HSEsol gives Ga substituting for Si (next to 3 Mo, 5 Si and 2 W) in W3MoGe2Si6 (space group C2/m) (1 in 18) a D(E) averaged from about 0.4 eV below to about 0.4 eV above E$_F$ of 0.138 states/eV per atom.
HSE predicts that neutral V_{Fe} in FeNiO4Sn (space group No. 74) (simulation box of 28 atoms) has a D(E) averaged from about 0.4 eV below to about 0.4 eV above E$_F$ of 0.074 states/eV per atom, a spin polarisation near the Fermi level of -100 %, a net spin magnetic moment per cell of 6 Bohr magnetons and a maximum site-projected spin moment of 4.026 Bohr magnetons.
HSE predicts that the point defect Cu$_{Au}$ in rhombohedral Nb$_2$AuC (space group R$\bar{3}$m) (on 1 of 7 sublattice sites) has a D(E) averaged from about 0.4 eV below to about 0.4 eV above E$_F$ of 0.414 states/eV per atom.
r²SCAN gives the point defect Mo$_{Al}$ in MoSi2-type Au$_2$Al (space group I4/mmm) (on 1 of 9 sublattice sites) a D(E) averaged from about 0.4 eV below to about 0.4 eV above E$_F$ of 0.242 states/eV per atom, a spin polarisation near the Fermi level of 5.89 % and a maximum site-projected spin moment of 1.246 Bohr magnetons.
LDA predicts that the point defect Sb$_{Si}$ (next to 3 Si, 5 Ta and 2 V) in monoclinic Ta$_4$V$_2$Si$_5$ (space group C2/c) (on 1 of 20 sublattice sites) has a D(E) averaged from about 0.4 eV below to about 0.4 eV above E$_F$ of 0.572 states/eV per atom.
HSE gives the point defect B$_{C}$ (site 3 of 3) in tetragonal Zr$_8$C$_4$O (space group P$\bar{4}$m2) (on 1 of 8 sublattice sites) a D(E) averaged from about 0.4 eV below to about 0.4 eV above E$_F$ of 0.371 states/eV per atom.
HSE gives ZrNbCu2Si4 (space group P4mm) a D(E) averaged from about 0.4 eV below to about 0.4 eV above E$_F$ of 0.162 states/eV per atom.
GGA-PBEsol gives a neutral V vacancy in V2Ni9Ge (space group P4/mmm) (48-atom cell) a D(E) averaged from about 0.4 eV below to about 0.4 eV above E$_F$ of 0.882 states/eV per atom, a net spin magnetic moment per cell of 0.000 Bohr magnetons and a maximum site-projected spin moment of 0.000 Bohr magnetons.
HSE predicts that rhombohedral Zr$_3$TaC$_2$N$_2$ (space group R$\bar{3}$m) has a D(E) averaged from about 0.4 eV below to about 0.4 eV above E$_F$ of 0.257 states/eV per atom.
GGA-PBEsol predicts that the point defect Bi$_{Sn}$ in monoclinic LaPt$_3$Sn (space group P2) (on 1 of 6 sublattice sites) (remark: doubtful: it relaxed to a cell whose proportions differ from the given one's by over 8%) has a D(E) averaged from about 0.4 eV below to about 0.4 eV above E$_F$ of 0.412 states/eV per atom.
r2SCAN+D3(BJ) gives neutral Mo_{i} in Mo2S8TiW (space group No. 25) (simulation box of 24 atoms) (remark: doubtful: the cells may differ in a second way, such as a distortion that only some of them made, so their differences needn't come from the stated change) a D(E) averaged from about 0.4 eV below to about 0.4 eV above E$_F$ of 0.296 states/eV per atom.
vdW-DF3-opt1 predicts that the point defect Ta$_{Ti}$ in anti-rutile Ti$_2$N (on 1 of 16 sublattice sites) has a D(E) averaged from about 0.4 eV below to about 0.4 eV above E$_F$ of 0.504 states/eV per atom.